Calculated properties

formula	symmetry	system	method	remark	result
TiTaC2	Pmmn	-	r2SCAN	-	electronic density of states near the Fermi level (within about 0.4 eV) 0.284 states/eV per atom
ZrCd2	Fd-3m	Au_Cd center, substituted fraction x = 1/16	LDA	doubtful	electronic density of states near the Fermi level (within about 0.4 eV) 1.074 states/eV per atom
TiV3O8	Cmmm	-	WC	-	electronic density of states near the Fermi level (within about 0.4 eV) 0.450 states/eV per atom; DOS spin polarization near EF 89.44 %; maximum atom-resolved spin moment 0.980 Bohr magnetons
TaSn3Se8	P2/m	-	PBE+D3(BJ)	-	electronic density of states near the Fermi level (within about 0.4 eV) 0.241 states/eV per atom
ordered TiSi0.5Ge0.5	Pmmm	Ga_Ge center, (100) biaxial strain ε∥ = -1.2% (ordered-cell indexing), 1 of 8 sublattice sites	PBE	-	electronic density of states near the Fermi level (within about 0.4 eV) 0.662 states/eV per atom
V3Bi2	R-3m	-	WC	-	electronic density of states near the Fermi level (within about 0.4 eV) 0.946 states/eV per atom
Mo3Ir	Pm-3n	Pt_Ir center, 25% Pt doping	PBE	-	electronic density of states near the Fermi level (within about 0.4 eV) 1.085 states/eV per atom
PdNiGeSi	Pmn21	-	PBE	-	electronic density of states near the Fermi level (within about 0.4 eV) 0.297 states/eV per atom
fluorite-type PtGa2	Fm-3m	-	PBEsol	doubtful	electronic density of states near the Fermi level (within about 0.4 eV) 0.355 states/eV per atom
Si3Ge2Sn	P3m1	-	PW91	-	electronic density of states near the Fermi level (within about 0.4 eV) 0.089 states/eV per atom
Th3Tl5	Cmcm	Sn substituting for Tl (site 2 of 3), 1 in 20	r2SCAN	-	electronic density of states near the Fermi level (within about 0.4 eV) 0.567 states/eV per atom
CrWN2	Pmm2	-	r2SCAN	-	electronic density of states near the Fermi level (within about 0.4 eV) 0.629 states/eV per atom